Simulation summary

At the rev-vdW-DF2 on r2SCAN+rVV10 geometries level, the reaction Si-H + H2 → Si-H + H2 of one molecule with one Si-H bond in Si-rich a-SiN:H with 13 at.% H (Si$_{52}$N$_{56}$H$_{16}$ model) (at one 1.48 Å bond picked as typical, with the attacked Si bonded to 1 H and 3 N, and the leaving H to 1 Si) (remark: barely checked against measurements; the glass is a bond-switching model; other bonds change too; probably about 0.2 eV too low, to judge by coupled cluster on molecules) shows an energy of the transition state with respect to the separated reactants (free molecule and glass) of 2.41 eV and an E$_{TS}$ − E(lowest state of the molecule beside the bond) of 2.50 eV. According to r2SCAN+rVV10, the reaction Ge-S + H2 → Ge-H + H-S of one molecule with one Ge-S bond in amorphous GeS2 (at one 2.26 Å bond picked as typical, with the attacked Ge bonded to 4 S, and the leaving S to 2 Ge at an angle of 83° to the bond) (remark: barely checked against measurements; a learned potential made the glass; probably about 0.2 eV too low, to judge by coupled cluster on molecules) has an energy of the transition state with respect to the separated reactants (free molecule and glass) of 2.02 eV and an E$_{TS}$ − E(lowest state of the molecule beside the bond) of 2.06 eV. According to r2SCAN+rVV10, the etch step (*N)SiF3 + HF(g) + H2O(g) → *NH + H2O(g) + SiF4(g) (HF breaking the last Si-N back bond, with H2O as the proton's relay; once the site has reacted with 2 HF) on amorphous Si3N4 with 4.3 NH2 and 4.3 NH per nm² (at the Si that starts bonded to F at 1.58, F at 1.58, F at 1.58 and N at 1.67 Å, whose 1.67 Å bond breaks, 1.16 nm² cell) (remark: this method missed its lab check on barriers; its edge-sharing tetrahedra may be unusually reactive; one patch of a glass that a learned potential made; one site of one small amorphous model; the surface is metastable, as it has a lower form) has a barrier height relative to the separated reactants of -0.10 eV and a reverse activation energy relative to the adsorbed products of 0.96 eV. At the r2SCAN on r2SCAN+rVV10 geometries level, the reaction Si-Si + H2S → Si-SH + H-Si of one molecule with one Si-Si bond in hydrogenated amorphous silicon, with 10% H (modelled as H12Si108) (at one 2.41 Å bond picked as typical, with the attacked Si bonded to 4 Si, and the leaving Si to 4 Si at angles of 90°, 107° and 118° to the bond) (remark: barely checked against measurements; a learned potential made the glass; some cells of the glass have a lower form; probably about 0.2 eV too low, to judge by coupled cluster on molecules) shows an energy of the transition state with respect to the separated reactants (free molecule and glass) of 1.92 eV. At the rev-vdW-DF2 on r2SCAN+rVV10 geometries level, the reaction Si-O + H2 → Si-H + H-O of one molecule with one Si-O bond in Si$_{4}$O$_{5}$N$_{2}$ with an amorphous structure (at one 1.65 Å bond picked for a low transition state and for a low product, with the attacked Si bonded to 2 O and 2 N, and the leaving O to 2 Si at an angle of 91° to the bond) (remark: barely checked against measurements; a learned potential made the glass; other bonds change too; probably about 0.2 eV too low, to judge by coupled cluster on molecules) shows an energy of the transition state with respect to the separated reactants (free molecule and glass) of 1.45 eV and an E$_{TS}$ − E(lowest state of the molecule beside the bond) of 0.83 eV. According to r2SCAN on r2SCAN+rVV10 geometries, the reaction Hf-N + HCl → Hf-Cl + H-N of one molecule with one Hf-N bond in Hf$_{2}$Si$_{2}$O$_{5}$N$_{2}$ with an amorphous structure (lowest found in a search over such bonds) (remark: barely checked against measurements; a learned potential made the glass; probably about 0.2 eV too low, to judge by coupled cluster on molecules; the search is unsure in glasses with a metal; the molecule may have easier ways to react; the attacked bond doesn't fully break) has an energy of the transition state with respect to the separated reactants (free molecule and glass) of 1.05 eV. According to r2SCAN on r2SCAN+rVV10 geometries, the reaction Si-O + H2 → Si-H + H-O of one molecule with one Si-O bond in ZrSiO$_{4}$ with an amorphous structure (at one 1.61 Å bond picked for a low transition state, with the attacked Si bonded to 4 O, and the leaving O to 1 Si and 1 Zr at an angle of 126° to the bond) (remark: barely checked against measurements; a learned potential made the glass; other bonds change too; probably about 0.2 eV too low, to judge by coupled cluster on molecules; the search is unsure in glasses with a metal; the attacked bond doesn't fully break) has an energy of the transition state with respect to the separated reactants (free molecule and glass) of 1.46 eV and an E$_{TS}$ − E(lowest state of the molecule beside the bond) of 1.37 eV. According to r2SCAN+rVV10, the reaction Al-O + HF → Al-F + H-O of one molecule with one Al-O bond in MgAl$_{2}$O$_{4}$ with an amorphous structure (at one 1.84 Å bond picked for a low transition state, with the attacked Al bonded to 5 O, and the leaving O to 2 Al and 1 Mg at angles of 94° and 141° to the bond) (remark: barely checked against measurements; a learned potential made the glass; probably about 0.2 eV too low, to judge by coupled cluster on molecules; the search is unsure in glasses with a metal; the attacked bond doesn't fully break) has an energy of the transition state with respect to the separated reactants (free molecule and glass) of -0.31 eV and an E$_{TS}$ − E(lowest state of the molecule beside the bond) of 0.26 eV.